CuMg2AlSe4 (Pmn2_1) / r2SCAN / magnetic moment: 0.00 μB/atom